DFT results

Compound  Case  Functional  Remark  Result
porous OSG (SiCOH) network of composition Si₂₇C₁₈O₄₅H₅₄ with three Si atoms for every two methyl groups  one HCl molecule, single-cell bottleneck, center-to-nearest-atom distance 3.06 Å in the pristine glass, closest gas–glass approach 2.10 Å between H and H  transition-state theory on r2SCAN+rVV10  not checked against measurements; the glass is a bond-switching model; may hold only below about 10^5 Pa; a lower path may be missing; the top is approximate, as no saddle converged; uncertain by an order of magnitude or more; a real film may be far more permeable  log10 of the permeability in mol/(m s Pa) (that cell's, dilute gas, 25 °C) -10.3
organosilica glass (SiCOH) with Si:CH3 = 3:1 (model composition Si₃₀C₁₀O₅₅H₃₀)  one Cl2 molecule, bottleneck of one cell, ring = 9 Si + 9 O, d(bottleneck center–nearest atom) = 2.11 Å in the unperturbed host, guest–host d_min = 2.58 Å for Cl···O  transition-state theory on r2SCAN+rVV10  not checked against measurements; the glass is a bond-switching model; a lower path may be missing; uncertain by an order of magnitude or more; a real film may be far more permeable  log10 of the permeability in mol/(m s Pa) (that cell's, dilute gas, 200 °C) -25.4; log10 of the permeability in mol/(m s Pa) (that cell's, dilute gas, 400 °C) -22.6